DFT results

1. amorphous In-Ga mixed oxide with a molar In-to-Ga ratio of 1:5, Ga atom (bonded to 6 O; 3.63 Å from the defect) at an O vacancy holding one H (charge +1; as H on metal; the missing O was bonded to 1 In and 3 Ga; nearest metals Ga at 2.0 Å, In at 2.3 Å, Ga at 2.4 Å, Ga at 2.9 Å and In at 3.6 Å): DFT-r2SCAN (remark: such values missed their lab check; a learned potential made the glass) ⁷¹Ga C_Q 12.7 MHz, EFG tensor asymmetry 0.87
2. amorphous InGaZnO4 of low density (5.24 g/cm³), Ga atom (bonded to 4 O; 2.59 Å from the defect) at an O vacancy (charge +2; the missing O was bonded to 2 Ga and 1 Zn; nearest metals Ga at 2.2 Å, Zn at 2.3 Å, Ga at 2.6 Å, Zn at 3.0 Å and Ga at 3.3 Å): LAK on r²SCAN geometries (remark: such values missed their lab check; a learned potential made the glass; the structure isn't a minimum in HSE06; includes a lasting rearrangement of the glass) ⁷¹Ga C_Q 34.8 MHz
3. amorphous Ga-Zn mixed oxide with a molar Ga-to-Zn ratio of 2:1, Ga atom (bonded to 5 O at 1.84 to 2.19 Å), undefected host, quenched structure no. 1: r²SCAN with semicore states (remark: such values missed their lab check; a learned potential made the glass; the sign means little, as η is near 1) ⁷¹Ga C_Q -15.9 MHz
4. amorphous In-Ga-Zn oxide (In:Ga:Zn = 2:2:1), Ga atom (bonded to 5 O at 1.86 to 2.11 Å), defect-free, quenched sample 3: LAK on r²SCAN geometries (remark: such values missed their lab check; a learned potential made the glass) ⁷¹Ga C_Q 19.2 MHz
5. amorphous In-Ga mixed oxide with a molar In-to-Ga ratio of 3:1, Ga atom (bonded to 5 O at 1.91 to 2.14 Å), undefected host, quenched structure no. 4: DFT-r2SCAN (remark: such values missed their lab check; a learned potential made the glass) ⁷¹Ga C_Q 23.3 MHz, EFG tensor asymmetry 0.58
6. amorphous In-Ga mixed oxide with a molar In-to-Ga ratio of 1:2, Ga atom (bonded to 4 O at 1.80 to 1.88 Å), undefected host, quenched structure no. 2: r²SCAN with semicore states (remark: such values missed their lab check; a learned potential made the glass; the sign means little, as η is near 1) ⁷¹Ga C_Q -13.1 MHz
7. amorphous indium gallium zinc oxide with an atomic ratio of In:Ga:Zn = 3:1:2, Ga atom (bonded to 5 O at 1.87 to 2.00 Å), undefected host, quenched structure no. 6: DFT-r2SCAN (remark: such values missed their lab check; a learned potential made the glass) ⁷¹Ga C_Q 10.3 MHz, EFG tensor asymmetry 0.40
8. amorphous Ga-Zn mixed oxide with a molar Ga-to-Zn ratio of 5:1, Ga atom (bonded to 5 O; 3.53 Å from the defect) at an O vacancy (charge 0; the missing O was bonded to 3 Ga; nearest metals Ga at 1.5 Å, Ga at 1.9 Å, Ga at 2.5 Å, Ga at 3.1 Å and Ga at 3.5 Å): DFT-r2SCAN (remark: such values missed their lab check; a learned potential made the glass; the sign means little, as η is near 1) ⁷¹Ga C_Q 9.1 MHz, EFG tensor asymmetry 0.94
9. amorphous Ga2O3 (a-Ga2O3), Ga atom (with a share of the trapped electrons; neighbours O at 1.90, 1.91 and 1.92 Å; nearest metal Ga at 2.41 Å; 1.71 Å from the defect) at an O vacancy holding one H (charge -1; as H on metal; the missing O was bonded to 3 Ga; nearest metals Ga at 1.7 Å, Ga at 1.9 Å, Ga at 2.3 Å, Ga at 3.4 Å and Ga at 3.6 Å): LAK on r²SCAN geometries (remark: such values missed their lab check; a learned potential made the glass; metals trap two of the electrons, and in HSE06 such forms are almost never as stable as charge +1; the sign means little, as η is near 1) ⁷¹Ga C_Q 16.9 MHz, EFG tensor asymmetry 0.98
10. amorphous indium gallium zinc oxide with an atomic ratio of In:Ga:Zn = 2:1:1, Ga atom (bonded to 4 O; 3.88 Å from the defect) at interstitial H (charge +1; as a hydroxyl; nearest metals Zn at 2.3 Å, Zn at 2.3 Å, In at 2.6 Å, Ga at 2.8 Å and In at 3.0 Å): DFT-r2SCAN (remark: such values missed their lab check; a learned potential made the glass) ⁷¹Ga C_Q 22.9 MHz, EFG tensor asymmetry 0.67
11. amorphous indium gallium zinc oxide with an atomic ratio of In:Ga:Zn = 1:2:1, Ga atom (bonded to 4 O at 1.82 to 1.89 Å) (the higher in coupling of 2 such), undefected host, quenched structure no. 2: DFT-r2SCAN (remark: such values missed their lab check; a learned potential made the glass) ⁷¹Ga C_Q 19.9 MHz, EFG tensor asymmetry 0.45
12. amorphous indium gallium zinc oxide with an atomic ratio of In:Ga:Zn = 3:2:1, Ga atom (bonded to 4 O; 3.25 Å from the defect) at an O vacancy holding one H (charge -1; as H on metal; the missing O was bonded to 2 In and 1 Zn; nearest metals In at 2.0 Å, Zn at 2.3 Å, In at 2.5 Å, Ga at 2.8 Å and Ga at 3.4 Å): DFT-r2SCAN (remark: such values missed their lab check; a learned potential made the glass; it may ionize in a larger cell; metals trap two of the electrons, and in HSE06 such forms are almost never as stable as charge +1) ⁷¹Ga C_Q -10.9 MHz, EFG tensor asymmetry 0.80
13. amorphous In-Ga mixed oxide with a molar In-to-Ga ratio of 1:1, Ga atom (bonded to 4 O; 4.00 Å from the defect) at an O vacancy (charge 0; the missing O was bonded to 2 In and 1 Ga; nearest metals Ga at 1.7 Å, In at 1.9 Å, In at 2.0 Å, Ga at 3.7 Å and In at 3.7 Å): DFT-r2SCAN (remark: such values missed their lab check; a learned potential made the glass; the structure isn't a minimum in HSE06) ⁷¹Ga C_Q -19.4 MHz, EFG tensor asymmetry 0.57
14. amorphous In-Ga mixed oxide with a molar In-to-Ga ratio of 2:1, Ga atom (bonded to 4 O; 2.93 Å from the defect) at an O vacancy holding two H (charge +2; as one H on metal and a hydroxyl; the missing O was bonded to 3 In and 1 Ga; nearest metals In at 2.1 Å, Ga at 2.1 Å, In at 2.4 Å, In at 2.6 Å and In at 3.3 Å): HSE06 on r²SCAN geometries (remark: such values missed their lab check; a learned potential made the glass) ⁷¹Ga C_Q 17.8 MHz
15. amorphous In-Ga-Zn oxide (In:Ga:Zn = 1:1:4), Ga atom (bonded to 4 O; 3.59 Å from the defect) at an O vacancy (charge 0; the missing O was bonded to 1 In and 3 Zn; nearest metals Zn at 1.5 Å, Zn at 1.7 Å, In at 1.9 Å, Zn at 2.5 Å and Zn at 3.6 Å): DFT-r2SCAN (remark: such values missed their lab check; a learned potential made the glass) ⁷¹Ga C_Q 11.1 MHz, EFG tensor asymmetry 0.81
16. amorphous In-Ga-Zn oxide (In:Ga:Zn = 1:4:1), Ga atom (bonded to 4 O; 2.69 Å from the defect) at interstitial H (charge -1; as H on metal; nearest metals Zn at 1.6 Å, Ga at 1.8 Å, Ga at 2.7 Å, Ga at 3.4 Å and Ga at 3.4 Å): DFT-r2SCAN (remark: such values missed their lab check; a learned potential made the glass; usually not the lowest form at this charge; the sign means little, as η is near 1) ⁷¹Ga C_Q 12.0 MHz, EFG tensor asymmetry 0.96
17. amorphous Ga-Zn mixed oxide with a molar Ga-to-Zn ratio of 1:2, Ga atom (bonded to 4 O; 3.89 Å from the defect) at an O vacancy holding two H (charge +2; as one H on metal and a hydroxyl; the missing O was bonded to 1 Ga and 3 Zn; nearest metals Ga at 1.9 Å, Zn at 1.9 Å, Zn at 2.1 Å, Zn at 2.8 Å and Zn at 3.3 Å): DFT-r2SCAN (remark: such values missed their lab check; a learned potential made the glass; the sign means little, as η is near 1) ⁷¹Ga C_Q -16.2 MHz, EFG tensor asymmetry 0.99
18. amorphous indium gallium zinc oxide with an atomic ratio of In:Ga:Zn = 10:1:1, Ga atom (bonded to 5 O at 1.89 to 2.15 Å), undefected host, quenched structure no. 2: HSE06 on r²SCAN geometries (remark: such values missed their lab check; a learned potential made the glass) ⁷¹Ga C_Q 15.6 MHz
19. amorphous In-Ga-Zn oxide (In:Ga:Zn = 1:3:2), Ga atom (bonded to 4 O; 3.91 Å from the defect) at an O vacancy (charge 0; the missing O was bonded to 1 In, 1 Ga and 1 Zn; nearest metals Zn at 1.7 Å, In at 2.0 Å, Ga at 2.6 Å, Zn at 3.2 Å and Ga at 3.6 Å): LAK on r²SCAN geometries (remark: such values missed their lab check; a learned potential made the glass; the sign means little, as η is near 1) ⁷¹Ga C_Q -11.3 MHz